1. monoclinic ordered ZnS$_{0.6}$Se$_{0.4}$ in C2, #5: DFT (PBEsol) cell parameter a 12.21 angstrom, length of lattice vector b 5.466 angstrom, cell length c 8.639 angstrom, calculated density 4.728 g/cm3, average nearest-neighbor distance 2.343 angstrom, lattice parameter β (conventional cell) 135.0 °
2. monoclinic intermetallic WNbPt$_2$ in C2/m, #12: r2SCAN meta-GGA cell parameter a 5.531 angstrom, length of lattice vector b 8.231 angstrom, cell length c 2.762 angstrom, calculated density 17.61 g/cm3, average nearest-neighbor distance 2.762 angstrom, average nearest-neighbor distance around Nb (CN = 12) 2.813 angstrom
3. BaCaZnSb2 in Cmc21: r2SCAN meta-GGA cell parameter a 4.659 angstrom, length of lattice vector b 18.32 angstrom, cell length c 7.413 angstrom
4. monoclinic BaAgAuS$_2$ (barium silver gold sulfide) in C2/m, #12, substitutional Cd impurity at the Au site ($\mathrm{Cd_{Au}}$), substitution level 1/6: r2SCAN meta-GGA cell parameter a 5.934 angstrom, length of lattice vector b 14.15 angstrom, cell length c 5.576 angstrom, ⟨d⟩ from the doped site to its 2 NNs 2.500 angstrom, atomic volume change ΔΩ/Ω$_0$ 0.126 %
5. TiFeP in Pnma: DFT (PBEsol) cell parameter a 5.929 angstrom, length of lattice vector b 3.581 angstrom, cell length c 6.720 angstrom, calculated density 6.271 g/cm3, average nearest-neighbor distance 2.320 angstrom, separation of the closest pair of atoms 2.212 angstrom
6. Ag5CuSn2 in Fmm2: r2SCAN meta-GGA cell parameter a 9.438 angstrom, length of lattice vector b 12.02 angstrom, cell length c 10.20 angstrom
7. MoNiAl10 in R-3, Mn substituting for Ni, 1 in 4: r2SCAN meta-GGA cell parameter a 4.875 angstrom, cell length c 26.01 angstrom, ⟨d⟩ from the doped site to its 12 NNs 2.717 angstrom, atomic volume change ΔΩ/Ω$_0$ -0.559 %
8. orthorhombic ordered Mg$_{0.5}$Zn$_{0.5}$O in Pmc2$_1$, #26, substitutional F impurity at the O site ($\mathrm{F_{O}}$) (next to 3 Mg and 1 Zn), substitution level 1/16: r2SCAN meta-GGA cell parameter a 3.278 angstrom, length of lattice vector b 11.33 angstrom, cell length c 5.203 angstrom, ⟨d⟩ from the doped site to its 4 NNs 2.168 angstrom, atomic volume change ΔΩ/Ω$_0$ 2.242 %
9. tetragonal intermetallic Zr$_4$Ag in I4/m, #87: r2SCAN meta-GGA cell parameter a 7.117 angstrom, cell length c 4.296 angstrom, calculated density 7.214 g/cm3, average nearest-neighbor distance 3.017 angstrom, separation of the closest pair of atoms 3.008 angstrom
10. trigonal SrRu$_2$O$_6$ (strontium ruthenium oxide) in P$\bar{3}$1m, #162, substitutional Ir impurity at the Ru site ($\mathrm{Ir_{Ru}}$), substitution level 1/6: r2SCAN meta-GGA cell parameter a 5.230 angstrom, cell length c 5.240 angstrom, ⟨d⟩ from the doped site to its 6 NNs 1.954 angstrom, atomic volume change ΔΩ/Ω$_0$ 1.352 %
11. tetragonal intermetallic ZrPdAl$_5$ in P4/mmm, #123: r2SCAN meta-GGA cell parameter a 4.217 angstrom, cell length c 6.741 angstrom
12. Co2FeSi in Fm-3m, Cd substituting for Co, 1 in 16: DFT (PBEsol) cell parameter a 5.600 angstrom, ⟨d⟩ from the doped site to its 8 NNs 2.550 angstrom, atomic volume change ΔΩ/Ω$_0$ 2.749 %
13. tetragonal palladium(II) selenide (PdSe) in P4$_2$/mmc, #131, substitutional As impurity at the Se site ($\mathrm{As_{Se}}$), doped with 2.78% arsenic: r2SCAN meta-GGA cell parameter a 3.665 angstrom, cell length c 6.502 angstrom, ⟨d⟩ from the doped site to its 4 NNs 2.394 angstrom, atomic volume change ΔΩ/Ω$_0$ -0.160 %
14. monoclinic Ag$_2$SnSe$_2$Te in Cm, #8: r2SCAN meta-GGA cell parameter a 7.613 angstrom, length of lattice vector b 12.89 angstrom, cell length c 7.283 angstrom
15. monoclinic AgCNS in C2/c, #15, substitutional Se impurity at the S site ($\mathrm{Se_{S}}$), substitution level 1/8: DFT (PBEsol) cell parameter a 9.237 angstrom, length of lattice vector b 7.846 angstrom, cell length c 7.832 angstrom, avg. dopant–NN distance 1.805 angstrom, atomic volume change ΔΩ/Ω$_0$ 1.268 %
16. Ca2AgGa6Sn in C222, Ti substituting for Ca, 1 in 6: DFT (PBEsol) cell parameter a 6.138 angstrom, length of lattice vector b 6.057 angstrom, cell length c 11.02 angstrom, ⟨d⟩ from the doped site to its 16 NNs 3.431 angstrom, atomic volume change ΔΩ/Ω$_0$ -0.029 %
17. tetragonal Ti$_6$C$_2$O in P4$_2$/mnm, #136: r2SCAN meta-GGA cell parameter a 4.989 angstrom, cell length c 9.232 angstrom, calculated density 4.729 g/cm3, average nearest-neighbor distance 2.093 angstrom, separation of the closest pair of atoms 2.089 angstrom
18. Pt3Pd2Zn4 in P-3m1: r2SCAN meta-GGA cell parameter a 4.283 angstrom, cell length c 8.067 angstrom
19. wurtzite cadmium selenide, substitutional Ti impurity at the Cd site ($\mathrm{Ti_{Cd}}$), doped with 12.5% titanium: r2SCAN meta-GGA cell parameter a 4.332 angstrom, cell length c 7.058 angstrom, ⟨d⟩ from the doped site to its 4 NNs 2.595 angstrom, atomic volume change ΔΩ/Ω$_0$ -0.666 %
20. orthorhombic Ga$_4$As$_3$Bi in Amm2, #38, substitutional Ge impurity at the As site ($\mathrm{Ge_{As}}$) (site 1 of 2), doped with 8.33% germanium: r2SCAN meta-GGA cell parameter a 4.100 angstrom, length of lattice vector b 8.269 angstrom, cell length c 11.73 angstrom, ⟨d⟩ from the doped site to its 4 NNs 2.450 angstrom, atomic volume change ΔΩ/Ω$_0$ -0.367 %
21. Mg2Pd2In3 in C2/m: r2SCAN meta-GGA cell parameter a 9.722 angstrom, length of lattice vector b 4.354 angstrom, cell length c 7.112 angstrom, calculated density 7.082 g/cm3, average nearest-neighbor distance 2.732 angstrom, lattice parameter β (conventional cell) 109.3 °
22. La4PoTe3 in Pm-3m, Bi substituting for Po, 1 in 4: r2SCAN meta-GGA cell parameter a 6.536 angstrom, ⟨d⟩ from the doped site to its 6 NNs 3.227 angstrom, atomic volume change ΔΩ/Ω$_0$ 0.119 %
23. zinc aluminate spinel in Fd$\bar{3}$m, #227, substitutional vanadium impurity at the Al site, substitution level 1/8: HSE06 hybrid DFT cell parameter a 8.125 angstrom, ⟨d⟩ from the doped site to its 6 NNs 2.002 angstrom, atomic volume change ΔΩ/Ω$_0$ 1.656 %
24. Hf2Pt in Fd-3m, Ti substituting for Hf (14-fold site), 1 in 16: r2SCAN meta-GGA cell parameter a 12.41 angstrom, ⟨d⟩ from the doped site to its 2 NNs 2.593 angstrom, atomic volume change ΔΩ/Ω$_0$ -0.861 %
25. monoclinic ordered Cd$_{0.75}$Hg$_{0.25}$Se$_{0.5}$Te$_{0.5}$ in Pm, #6, substitutional P impurity at the Se site ($\mathrm{P_{Se}}$) (next to 3 Cd and 1 Hg), substitution level 1/8: r2SCAN meta-GGA cell parameter a 7.787 angstrom, length of lattice vector b 4.472 angstrom, cell length c 7.729 angstrom, ⟨d⟩ from the doped site to its 4 NNs 2.501 angstrom, atomic volume change ΔΩ/Ω$_0$ -1.060 %
26. keatite (silica), substitutional Ag impurity at the Si site ($\mathrm{Ag_{Si}}$) (site 1 of 2), substitution level 1/12: DFT (PBEsol) cell parameter a 7.303 angstrom, cell length c 9.052 angstrom, ⟨d⟩ from the doped site to its 4 NNs 1.969 angstrom, atomic volume change ΔΩ/Ω$_0$ -6.311 %
27. trigonal silver indium telluride (AgInTe$_2$) in P3m1, #156: DFT (PBEsol) cell parameter a 4.546 angstrom, cell length c 7.367 angstrom, calculated density 6.018 g/cm3, average nearest-neighbor distance 2.732 angstrom, separation of the closest pair of atoms 2.689 angstrom; vs measured: AgInTe2 (chalcopyrite, I-42d): density = 6.12 g/cm³ (X-ray)
28. scheelite-type barium molybdate in I4$_1$/a, #88, substitutional P impurity at the Mo site ($\mathrm{P_{Mo}}$), substitution level 1/4: DFT (PBEsol) cell parameter a 5.500 angstrom, cell length c 12.71 angstrom, ⟨d⟩ from the doped site to its 4 NNs 1.552 angstrom, atomic volume change ΔΩ/Ω$_0$ -2.051 %
29. tetragonal intermetallic MgSc$_3$Ni$_2$ in P4/mmm, #123, substitutional Ca impurity at the Mg site ($\mathrm{Ca_{Mg}}$), doped with 11.1% calcium: r2SCAN meta-GGA cell parameter a 3.163 angstrom, cell length c 11.18 angstrom, ⟨d⟩ from the doped site to its 12 NNs 3.350 angstrom, atomic volume change ΔΩ/Ω$_0$ 2.071 %
30. orthorhombic Sc$_5$AsSe$_4$ in Immm, #71: r2SCAN meta-GGA cell parameter a 3.869 angstrom, length of lattice vector b 5.452 angstrom, cell length c 19.34 angstrom
31. NaHClBr in Cm, S substituting for Br, 1 in 9: DFT (PBEsol) cell parameter a 7.856 angstrom, length of lattice vector b 4.137 angstrom, cell length c 6.517 angstrom, avg. dopant–NN distance 1.387 angstrom, atomic volume change ΔΩ/Ω$_0$ -2.856 %
32. AgGaSSe in I212121, Hg substituting for Ag, 1 in 10: r2SCAN meta-GGA cell parameter a 5.806 angstrom, length of lattice vector b 6.024 angstrom, cell length c 10.71 angstrom, ⟨d⟩ from the doped site to its 4 NNs 2.746 angstrom, atomic volume change ΔΩ/Ω$_0$ 1.400 %